DFT results

According to PBEsol, NbVMn2 (Fm-3m, #225) (remark: without LO-TO splitting) has a highest phonon wavenumber at q = 0 (without LO–TO splitting) of 280 cm^-1.